First-principles data

We ran r2SCAN+rVV10 on the etch step (*O)SiF3 + HCl(g) → *OH + SiClF3(g) (HCl breaking the last Si-O back bond; once the site has reacted with 1 HF) on α-quartz SiO2(0001) with a geminal silanol density of 9.7 × 10^14 OH/cm² (in-plane supercell area: 1.44 nm2) and found that its silicon-chlorine distance in the transition-state geometry, for the bond that forms is 2.51 Å, its oxygen-hydrogen distance in the transition-state geometry, for the bond that forms is 1.02 Å, its Cl-H separation at the saddle point (bond broken in the reaction) is 1.91 Å, its Si-O separation at the saddle point (bond broken in the reaction) is 1.76 Å and its lower bound on the imaginary-mode wavenumber of the transition state is 148 cm^-1.